Simulation summary

According to PBEsol, N at the Σ5 (310)[001] symmetric tilt grain boundary in fcc Au (one solute atom per 0.54 nm²) (remark: the same calculation in r2SCAN missed its lab check) has a segregation energy from interstitial solution in bulk gold to the energetically most favourable site (negative if bound) of -0.86 eV.